{"formula": "gaseous BO", "case": "name: boron monoxide", "xc": "r²SCAN-D4//ωB97X-D3(BJ)", "remark": "this method's mean absolute error is over its lab check's limit", "EA_ad [eV]": 2.31}
{"formula": "gaseous SbH2Et", "case": "name: ethyldihydridoantimony", "xc": "ωB97M-V//ωB97X-D3(BJ)", "remark": "not checked against measurements; the ion is at best metastable", "EA_ad [eV]": -0.74, "first VDE of the corresponding monoanion [eV]": 0.30}
{"formula": "gaseous CH3Si(O)(CH3)OSi(CH3)3", "xc": "ωB97M-V//ωB97X-D3(BJ)", "remark": "not checked against measurements", "EA_ad [eV]": 3.26}
{"formula": "gaseous MgHEt", "case": "name: ethylhydridomagnesium", "xc": "ωB97M-V//ωB97X-D3(BJ)", "remark": "not checked against measurements; the ion is at best metastable", "EA_ad [eV]": 0.00, "first VDE of the corresponding monoanion [eV]": 0.42}
{"formula": "gaseous TiMe3", "case": "name: trimethyltitanium", "xc": "PBE0-D3(BJ)//ωB97X-D3(BJ)", "remark": "not checked against measurements; a ground state's spin is unsure", "EA_ad [eV]": 0.47, "first VDE of the corresponding monoanion [eV]": 0.80}
{"formula": "gaseous RuF5", "case": "name: ruthenium pentafluoride", "xc": "PBE0-D3(BJ)//ωB97X-D3(BJ)", "remark": "not checked against measurements; a ground state's spin is unsure", "EA_ad [eV]": 4.55, "first VDE of the corresponding monoanion [eV]": 5.26}
{"formula": "gaseous SeF4", "case": "name: selenium tetrafluoride", "xc": "PBE0-D3(BJ)//ωB97X-D3(BJ)", "remark": "this method's mean absolute error is over its lab check's limit", "EA_ad [eV]": 2.36}
{"formula": "gaseous CH3CHCH2CH2CH3", "xc": "ωB97M-V//ωB97X-D3(BJ)", "remark": "not checked against measurements; the ion is at best metastable", "EA_ad [eV]": -0.15}
{"formula": "gaseous CrOCl4", "case": "name: tetrachlorooxochromium", "xc": "B2GP-PLYP-D3(BJ)//ωB97X-D3(BJ)", "remark": "not checked against measurements; spin-contaminated", "EA_ad [eV]": 5.18, "first VDE of the corresponding monoanion [eV]": 6.04}
{"formula": "gaseous In(CH2SiMe3)Cl", "case": "name: chloro(trimethylsilylmethyl)indium", "xc": "ωB97M-V//ωB97X-D3(BJ)", "remark": "not checked against measurements", "EA_ad [eV]": 2.29}
{"formula": "gaseous BCl2(NMe2)", "case": "name: dichloro(dimethylamino)borane", "xc": "PBE0-D3(BJ)//ωB97X-D3(BJ)", "remark": "not checked against measurements; the ion is at best metastable; a dipole-bound anion wouldn't show in this basis", "EA_ad [eV]": -0.54}
{"formula": "gaseous HfH(NMe2)3", "case": "name: tris(dimethylamido)hydridohafnium", "xc": "ωB97M-V//ωB97X-D3(BJ)", "remark": "not checked against measurements; more diffuse functions might bind the anion more; the ion is at best metastable", "EA_ad [eV]": -0.69, "first VDE of the corresponding monoanion [eV]": 0.12}
{"formula": "gaseous TaOI2", "case": "name: diiodooxotantalum", "xc": "CCSD(T)//ωB97X-D3(BJ)", "remark": "not checked against measurements; a ground state's spin is unsure", "EA_ad [eV]": 1.96}
{"formula": "gaseous SbFBr", "case": "name: bromofluoroantimony", "xc": "CCSD(T)//ωB97X-D3(BJ)", "remark": "not checked against measurements; a ground state's spin is unsure", "EA_ad [eV]": 1.73, "first VDE of the corresponding monoanion [eV]": 1.81}
{"formula": "gaseous ZnH(tBu)", "case": "name: (tert-butyl)hydridozinc", "xc": "r²SCAN-D4//ωB97X-D3(BJ)", "remark": "not checked against measurements; the ion is at best metastable", "EA_ad [eV]": -0.17, "first VDE of the corresponding monoanion [eV]": 0.48}
{"formula": "gaseous TeH(SiMe3)", "case": "name: hydrido(trimethylsilyl)tellurium", "xc": "CCSD(T)//ωB97X-D3(BJ)", "remark": "not checked against measurements; the ion is at best metastable", "EA_ad [eV]": -0.21, "first VDE of the corresponding monoanion [eV]": 1.23}
{"formula": "gaseous HfEt", "case": "name: ethylhafnium", "xc": "PBE0-D3(BJ)//ωB97X-D3(BJ)", "remark": "not checked against measurements; more diffuse functions might bind the anion more; the ion is at best metastable", "EA_ad [eV]": 0.19, "first VDE of the corresponding monoanion [eV]": 0.23}
{"formula": "gaseous AlMe2(NMe2)", "case": "name: (dimethylamido)dimethylaluminium", "xc": "r²SCAN-D4//ωB97X-D3(BJ)", "remark": "not checked against measurements; the ion is at best metastable", "EA_ad [eV]": -0.06, "first VDE of the corresponding monoanion [eV]": 0.55}
{"formula": "gaseous ZnH(OMe)", "case": "name: hydrido(methoxo)zinc", "xc": "r²SCAN-D4//ωB97X-D3(BJ)", "remark": "not checked against measurements; the ion is at best metastable", "EA_ad [eV]": 0.05, "first VDE of the corresponding monoanion [eV]": 0.93}
{"formula": "gaseous ZrCl3(OMe2)", "case": "name: trichloro(dimethyl ether)zirconium", "xc": "ωB97M-V//ωB97X-D3(BJ)", "remark": "not checked against measurements; a ground state's spin is unsure; spin-contaminated", "EA_ad [eV]": 0.79}
{"formula": "gaseous WCl4(C2H4)", "case": "name: tetrachloro(ethylene)tungsten", "xc": "ωB97M-V//ωB97X-D3(BJ)", "remark": "not checked against measurements; a ground state's spin is unsure", "EA_ad [eV]": 3.37}
{"formula": "gaseous TiH2", "case": "name: titanium dihydride", "xc": "CCSD(T)//ωB97X-D3(BJ)", "remark": "not checked against measurements; a ground state's spin is unsure", "EA_ad [eV]": 0.59}
{"formula": "gaseous Si(CH2Ph)F3", "case": "name: (benzyl)trifluorosilane", "xc": "PBE0-D3(BJ)//ωB97X-D3(BJ)", "remark": "this method's mean absolute error is over its lab check's limit; the ion is at best metastable", "EA_ad [eV]": -0.48}
{"formula": "gaseous InF2(NCMe)", "case": "name: (acetonitrile)difluoroindium", "xc": "ωB97M-V//ωB97X-D3(BJ)", "remark": "not checked against measurements", "AEA (anion consists of loosely bound fragments) [eV]": 3.16}
{"formula": "gaseous MoMe2", "case": "name: dimethylmolybdenum", "xc": "ωB97M-V//ωB97X-D3(BJ)", "remark": "not checked against measurements; a ground state's spin is unsure", "EA_ad [eV]": 0.53, "first VDE of the corresponding monoanion [eV]": 1.84}
{"formula": "gaseous SeO2Cl", "case": "name: chlorodioxoselenium", "xc": "ωB97M-V//ωB97X-D3(BJ)", "EA_ad [eV]": 4.52}
{"formula": "gaseous C2F5Br", "case": "name: bromopentafluoroethane", "xc": "ωB97M-V//ωB97X-D3(BJ)", "remark": "not checked against measurements", "EA_ad [eV]": 1.01}
{"formula": "gaseous InF3(CO)", "case": "name: carbonyltrifluoroindium", "xc": "r²SCAN-D4//ωB97X-D3(BJ)", "remark": "not checked against measurements; the ion is at best metastable", "EA_ad [eV]": 2.24, "first VDE of the corresponding monoanion [eV]": 3.26}
{"formula": "gaseous Se(NH2)2", "case": "name: diamidoselenium", "xc": "B2GP-PLYP-D3(BJ)//ωB97X-D3(BJ)", "remark": "not checked against measurements; the ion is at best metastable; a dipole-bound anion wouldn't show in this basis", "EA_ad [eV]": -0.22}
{"formula": "gaseous C6H6O3P (SMILES [O]P(=O)(O)c1ccccc1)", "xc": "ωB97M-V//ωB97X-D3(BJ)", "remark": "not checked against measurements", "EA_ad [eV]": 4.23}
{"formula": "gaseous NbF4(OH2)", "case": "name: aquatetrafluoroniobium", "xc": "ωB97M-V//ωB97X-D3(BJ)", "remark": "not checked against measurements", "AEA (anion consists of loosely bound fragments) [eV]": 1.37}
{"formula": "gaseous Al(NEtMe)3", "case": "name: tris(ethylmethylamido)aluminium", "xc": "PBE0-D3(BJ)//ωB97X-D3(BJ)", "remark": "not checked against measurements; the ion is at best metastable", "EA_ad [eV]": -0.08, "first VDE of the corresponding monoanion [eV]": 0.99}